Calculated properties

Formula & Space group & Method & Remark & ΔE$_{f}$ [eV/atom] \\
\hline
MnFe$_{3}$ & #221 & RPA@r²SCAN & doubtful & 0.2 \\
Sb4Si3GeS4 & I-42m & rev-vdW-DF2 & doubtful: it includes the strain energy of another functional's geometry & 0.2 \\
Zr$_{3}$S$_{2}$Se$_{4}$ & #164 & DFT (r2SCAN) & doubtful: it includes the strain energy of another functional's geometry & -1.7 \\
MgCd2ZnO4 & R3m & DFT (r2SCAN) & - & -1.7 \\
WNbCSn & #164 & hybrid DFT (HSE06) & doubtful: it includes the strain energy of another functional's geometry & -0.1 \\
BaSrCa$_{2}$Bi$_{2}$O & #107 & hybrid DFT (HSE06) & - & -1.7 \\
FrPtO$_{2}$ & #63 & BEEF-vdW & doubtful: it includes the strain energy of another functional's geometry & -0.9 \\
CsKMg$_{2}$P$_{2}$ & #99 & DFT (r2SCAN) & - & -0.8 \\
MoPAs & #12 & DFT (r2SCAN) & - & -0.4 \\
Cs2SN2 & R-3m & BEEF-vdW & - & -0.7 \\
Ti$_{3}$Ru$_{4}$Ir & #166 & OFR2 & doubtful: it includes the strain energy of another functional's geometry & -0.5 \\
SrZn$_{3}$Al$_{4}$ & #123 & hybrid DFT (HSE06) & - & -0.2 \\
Pt$_{2}$CuAl & #47 & DFT (LDA) & - & -0.7 \\
SrAg$_{2}$GaAl & #44 & hybrid DFT (HSE06) & - & -0.3 \\
MnZn$_{3}$Se$_{4}$ & #215 & MACE-MPA-0 (machine-learned potential) & - & -0.6 \\
GaAl3N3As & Cm & DFT (r2SCAN) & - & -0.8 \\
KInCl$_{3}$ & #146 & MS0 & - & -1.5 \\
Zn3GaAlS6 & R3m & hybrid DFT (HSE06) & - & -0.9 \\
Sc$_{2}$ZrN$_{2}$ & #166 & MS0 & doubtful: it includes the strain energy of another functional's geometry & -1.6 \\
Nb$_{2}$Pd & #129 & MS-PBEl & - & -0.3 \\
Ni2Ag3 & R-3m & DFT (LDA) & doubtful: it includes the strain energy of another functional's geometry & 0.3 \\
MgCdB4C4 & P2/m & DFT (PBEsol) & - & 0.1 \\
MgTiF6 & C2/m & RPA@r²SCAN & - & -3.6 \\
ScZrAl$_{4}$ & #216 & hybrid DFT (HSE06) & - & -0.6 \\
HfIrPtAu & #47 & DFT (PBEsol) & - & -0.7 \\
RuPt$_{3}$ & #65 & DFT (PBEsol) & - & 0.1 \\
CdHg4SeS2Te2 & Cm & SevenNet-l3i5 (machine-learned potential) & - & -0.2 \\
YCo$_{2}$SiAs & #107 & DFT (PBEsol) & - & -0.9 \\
Ta$_{2}$W$_{2}$Nb & #107 & hybrid DFT (HSE06) & - & -0.1 \\
ScAgCuSi & #216 & DFT (PBEsol) & - & -0.2 \\
BeMg$_{3}$SeTe$_{3}$ & #8 & PET-OMAD-S (machine-learned potential) & - & -0.7 \\
InSb$_{2}$AlP$_{3}$As & #38 & DFT (PBEsol) & - & 0.1 \\